Calculated properties

Formula & System & Functional & Remark & Result \\
\hline
Al(111) with subsurface interstitial B & 2.0 boron atoms per nm², in the most stable of the sites lying 2.15 to 4.3 Å under the surface & rev-vdW-DF2 & - & lowest of the three vibrational frequencies of B (host atoms fixed) 517 cm-1; B vib. freq. (fixed host, 2nd highest of 3 modes) 519 cm-1; B vibrational frequency (highest of three modes, frozen lattice) 529 cm-1 \\
CH$_2$C(C)O adsorbed on the Ru(0001) surface & - & rev-vdW-DF2 & this method missed its lab check & E$_f$ [CH$_4$(g)/H$_2$O(g)/H$_2$(g) reference] 3.13 eV \\
gas-phase ion-pair formation e⁻ + BiMe3 → BiMe2⁺ + CH3⁻ + e⁻ & - & B2GP-PLYP-D3(BJ)//ωB97X-D3(BJ) & not checked against measurements & thermochemical onset at 0 K 9.30 eV \\
ZrCl$_4$ on the Si(100)-(2×1):Cl surface, one Cl on every dimer atom & non-dissociative adsorption, θ = 0.85 nm⁻² & HSE06-D3//r2SCAN+rVV10 & not checked against measurements & adsorption energy (negative if bound) -0.45 eV \\